Calculated properties

Formula  System  Functional  Remark  Result
Fe + Y system (two neutral atoms in free space)  zero of energy at infinitely separated atoms, lowest electronic state obtained  scalar-relativistic Hartree-Fock  not checked against measurements  interaction energy (0.25 Å apart) 10366.3 eV; interaction energy (0.3 Å apart) 6851.9 eV; interaction energy (0.35 Å apart) 4542.9 eV; interaction energy (0.4 Å apart) 3147.5 eV; interaction energy (0.45 Å apart) 2265.4 eV; interaction energy (0.5 Å apart) 1657.6 eV
surface-fluorinated monoclinic HfO2(-111) (F coverage: 18.3 atoms/nm²)  ligand transfer F* + Al(C2H5)3 → C2H5* + AlF(C2H5)2, which hands C2H5 to a top Hf atom (originally bonded to 5 F and 3 O), 1.31 nm² supercell  r²SCAN+rVV10  the starting site has a lower form; the surface is metastable, as it has a lower form  length of the new C-Hf bond in the product 2.20 Å